{"compound": "clean Rh(111)", "system": "W atom (in Cl4W; bonded to 4 Cl, and to 3 Rh of the surface) of the adsorbed product of the step WCl5 → WCl4* + Cl*, coverage 1.01 per nm²", "method": "r2SCAN on r2SCAN+rVV10 geometries", "remark": "the product may have lower forms", "ground-state q_Bader(W) [e]": 1.72, "net Bader charge of the core-ionized tungsten atom, core-hole charge included [e]": 1.25, "screening electrons gained by the adsorbate with the core hole (Bader count, which overstates charge transfer)": 1.28}
{"compound": "(010) β-Ga2O3 hydroxylated to 5.8 bridging and 5.8 terminal OH/nm²", "system": "W atom (in F5W; bonded to 5 F, and to O of the surface) of the adsorbed product of the step O-H* + WF6 → O-WF5* + HF, coverage 0.73 per nm²", "method": "r2SCAN on r2SCAN+rVV10 geometries", "remark": "the product may have lower forms; less sure, as electrons probably drifted into a level that the hole pulls down", "net Bader charge of the core-ionized tungsten atom, core-hole charge included [e]": 3.16, "screening electrons gained by the adsorbate with the core hole (Bader count, which overstates charge transfer)": 0.58}
{"compound": "bare W(110)", "system": "surface W atom (bonded to 10 W, and to N and Zr of the adsorbate; 0.1 Å above the adsorbate-free surface's top heavy atom) beside intact adsorbed ZrCp(NMe2)3, coverage 0.88 per nm²", "method": "r2SCAN on r2SCAN+rVV10 geometries", "remark": "partly dissociated, with a bond stretched by over 18%", "ground-state q_Bader(W) [e]": 0.05, "net Bader charge of the core-ionized tungsten atom, core-hole charge included [e]": -0.55}
{"compound": "Ni2Si", "space_group": "Pnma", "system": "W migration by the vacancy mechanism, on Ni's site, paired with a vacancy of Ni, axes b < a < c", "method": "r²SCAN", "Bader charge on W in the most stable configuration [e]": 0.51, "magnetic moment of W in the lowest-energy state [μ_B]": 0, "relaxation volume in the lowest-energy state [Å^3]": 2.4, "shortest W–Si interatomic distance in the most stable configuration [Å]": 2.46, "shortest W–Ni interatomic distance in the most stable configuration [Å]": 2.62}
{"compound": "α-cristobalite SiO2(101) with 4.9 single silanols per nm²", "system": "W atom (in Cl3HW; bonded to H and 3 Cl, and to 2 O of the surface) of the adsorbed product of the step O-WCl4* + AlHMe2 → O-WHCl3* + AlMe2Cl (earlier: WCl5 binds at O-H and loses Cl as HCl), coverage 0.61 per nm²", "method": "r2SCAN on r2SCAN+rVV10 geometries", "remark": "the product may have lower forms", "ground-state q_Bader(W) [e]": 2.27, "local spin magnetic moment on W in the ground state [μ_B]": 0.83}
{"compound": "Si0.5Ge0.5(100)-p(2×2) (clean, asymmetric-dimer model)", "system": "W atom (in F5W; bonded to 5 F, and to 2 Ge of the surface) of reacted WF6 (split into F5W (on Ge and Si) and F (on Si)), coverage 0.82 per nm²", "method": "r2SCAN on r2SCAN+rVV10 geometries", "remark": "one random arrangement of the alloy; other products may be lower", "ground-state q_Bader(W) [e]": 2.57}
{"compound": "bare GaAs(110)", "system": "W atom (bonded to 6 F, and to As of the surface) of intact adsorbed WF6, coverage 0.74 per nm²", "method": "r2SCAN on r2SCAN+rVV10 geometries", "remark": "less sure, as electrons probably drifted into a level that the hole pulls down", "net Bader charge of the core-ionized tungsten atom, core-hole charge included [e]": 2.85, "screening electrons gained by the adsorbate with the core hole (Bader count, which overstates charge transfer)": 0.88}
{"compound": "excess W atom in non-crystalline Zr2Al2O7", "system": "charge +3, mean over cells' lowest sites", "method": "r²SCAN", "remark": "a learned potential made the glass", "Bader charge on the W atom [e]": 2.04, "spin moment of the whole cell (N↑ − N↓) [μ_B]": 1}